Task: estimate the r²SCAN result for Mn2RuIr6 in P-1.
Answer: plasma frequency 2.58 eV, Fermi velocity vF (rms) 1.96 ×10⁵ m/s, electrical resistivity times electron MFP 16.1 ×10⁻¹⁶ Ω m², minimum plasma frequency 2.38 eV, plasma frequency along the direction where it is highest 2.81 eV and product of resistivity and electron mean free path along the most favourable axis 13.9 ×10⁻¹⁶ Ω m²

Q: What does r²SCAN give for La2Sc3Ge4 in P21/c?
A: The electron occupation of the 5d subshell per lanthanum atom is 2.2, the occupied La 5d band center relative to the Fermi level is -2.32 eV, the electron occupation of the 4f subshell per lanthanum atom is 0.2, the occupied La 4f band center relative to the Fermi level is -1.51 eV, the electron occupation of the 3d subshell per scandium atom is 1.7 and the occupied Sc 3d band center relative to the Fermi level is -1.63 eV.

Task: estimate the r²SCAN result for rhombohedral Rb3B6O10Cl in R3m, rhombohedral.
Answer: E above hull 4 meV atom⁻¹, E_coh 6.00 eV per atom and mass per unit volume 3.12 g/cc

Q: What does r²SCAN give for monoclinic Ga2SeS2 in Cc, monoclinic?
A: The bandgap pressure coefficient αP is 41.7 meV/GPa, the calculated dE_g/d ln V is -1.44 eV, the calculated rate of change of the minimum vertical gap with the natural logarithm of volume is -1.35 eV and the modulus of hydrostatic compression is 34.7 GPa.